{"compound": "diamond cubic silicon", "system": "Se_{Si}–V_{Si} center, charge 0, spin 1, about C3v symmetry, nucleus: Si with 4 Si at 2.35 to 2.37 Å, 2.37 Å from the atom with the most spin, mean of 6 alike", "method": "HSE06", "remark": "the ground state is unsure; the isotropic part lacks core polarization", "isotropic ²⁹Si hyperfine coupling a [MHz]": -11.3, "axial ²⁹Si hyperfine coupling b (A∥ = a + 2b) [MHz]": -2.32}